Calculated properties

Within rev-vdW-DF2, the H-transfer step from adsorbed CH3CH2CH2CH3 to the Ru(10-11) surface, CH3CH2CH2CH3* → CH3CH2CH2CH2* + H* (remark: not checked against measurements) is found to have a reaction energy E_rxn, non-interacting separate adsorbates of -0.49 eV.

Within optB88-vdW//rev-vdW-DF2, the reaction H2O* + I* → HI* + OH* on Mo(321) (remark: not checked against measurements) is found to have a reaction energy E_rxn, non-interacting separate adsorbates of 0.71 eV.